First-principles data

Q: What does r2SCAN give for a Zn atom (bonded to 4 O; 3.54 Å from the defect) at an O vacancy with one H 3.7 Å away (charge -1; as H on metal; the missing O was bonded to 2 In and 2 Zn; the metals nearest to the vacant site are Zn at 1.8 Å, In at 2.0 Å, Zn at 2.3 Å, In at 2.7 Å and In at 3.4 Å) in a-In–Ga–Zn–O with cation ratio In:Ga:Zn = 5:1:6 (remark: not checked against measurements; a learned potential made the glass; it may ionize in a larger cell; metals trap two of the electrons, and in HSE06 such forms are almost never as stable as charge +1; without the cell's charged background, about 0.2 eV higher per unit of positive charge; with the core hole its sign may differ)?
A: The initial-state Zn 1s core-level binding energy shift relative to the Zn average in the defect-free film is -0.32 eV and the initial-state ΔBE(Zn 1s) vs. the same atom without the defect is -0.15 eV.

Q: What does r2SCAN give for a Zn atom (bonded to 4 O; 3.19 Å from the defect) at interstitial H (charge -1; as H on metal; nearest metals Zn at 1.7 Å, Zn at 1.7 Å, Zn at 1.9 Å, Zn at 3.1 Å and Zn at 3.2 Å) in amorphous In-Zn oxide (In:Zn = 1:5) (remark: not checked against measurements; a learned potential made the glass; usually not the lowest form at this charge; without the cell's charged background, about 0.2 eV higher per unit of positive charge; with the core hole its sign may differ)?
A: The initial-state Zn 1s core-level binding energy shift relative to the Zn average in the defect-free film is 0.19 eV and the initial-state ΔBE(Zn 1s) vs. the same atom without the defect is 0.22 eV.